Calculated properties

At the HSE06 on r²SCAN geometries level, an O atom (bonded to 1 In and 2 Zn; 3.87 Å from the defect) at interstitial H (charge -1; as a hydroxyl; nearest metals Zn at 2.6 Å, In at 2.6 Å, In at 2.7 Å, Ga at 3.0 Å and Ga at 3.1 Å) in a-In–Ga–Zn–O with cation ratio In:Ga:Zn = 1:3:2 (remark: such values missed their lab check; a learned potential made the glass; metals trap two of the electrons, and in HSE06 such forms are almost never as stable as charge +1) shows a ¹⁷O quadrupolar coupling constant C_Q of 4.25 MHz.
At the LAK on r²SCAN geometries level, an O atom (bonded to 1 In, 1 Ga and 1 Zn; 3.22 Å from the defect) at an O vacancy holding one H (charge +1; as H on metal; the missing O was bonded to 2 In and 1 Zn; nearest metals Zn at 1.9 Å, In at 2.1 Å, In at 2.3 Å, Ga at 3.2 Å and Ga at 3.3 Å) in amorphous InGaZnO4 quenched at 270 K/ps (remark: such values missed their lab check; a learned potential made the glass) shows a ¹⁷O quadrupolar coupling constant C_Q of 5.03 MHz.
According to LAK on r²SCAN geometries, an O atom (bonded to 2 In and 2 Zn; 3.30 Å from the defect) at an O vacancy (charge +2; the missing O was bonded to 1 In, 1 Ga and 2 Zn; nearest metals Zn at 2.0 Å, Zn at 2.3 Å, In at 2.6 Å, Ga at 2.6 Å and In at 3.3 Å) in a-In–Ga–Zn–O with cation ratio In:Ga:Zn = 3:1:2 (remark: such values missed their lab check; a learned potential made the glass; the sign means little, as η is near 1) has a ¹⁷O quadrupolar coupling constant C_Q of -1.16 MHz.
At the LAK on r²SCAN geometries level, an O atom (bonded to 2 In and 1 Ga; 3.31 Å from the defect) at interstitial H (charge -1; as H on metal; nearest metals Zn at 1.6 Å, In at 2.3 Å, In at 2.6 Å, Ga at 3.4 Å and In at 3.6 Å) in amorphous In-Ga-Zn oxide (In:Ga:Zn = 2:2:1) (remark: such values missed their lab check; a learned potential made the glass; usually not the lowest form at this charge) shows a ¹⁷O quadrupolar coupling constant C_Q of 4.22 MHz.